Within HSE06 (relaxed in HSE06), H interstitial in 3:1:2 (In:Sn:Zn) amorphous In-Sn-Zn oxide (sample #6 (145 atoms), Fermi level at the CBM, relative to ½H2) (remark: a learned potential made the glass; not checked against measurements) is found to have a formation energy at the most stable site (charge +1) of -1.21 eV and a formation energy at the most stable site (charge -1, counting only the hydride at -1) of 0.96 eV.